DFT results

Q: What does r2SCAN give for SrHfP2O8 in P-3, trigonal?
A: The electron density of states mass is 1.0 m_e, the effective density of conduction states at 300 K is 2.6e+19 per cm³, the distance to the next conduction band is 0.42 eV, the hole mass is 4.8 m_e, the hole density of states mass is 5.7 m_e and the effective density of valence states at 300 K is 3.4e+20 per cm³.

Task: estimate the r2SCAN+rVV10 result for SrSe3 in P-421m, tetragonal.
Answer: electron density of states mass 1.0 m_e, effective density of conduction states at 300 K 2.6e+19 per cm³, distance to the next conduction band 0.20 eV, hole mass 1.9 m_e, hole density of states mass 8.0 m_e and effective density of valence states at 300 K 5.7e+20 per cm³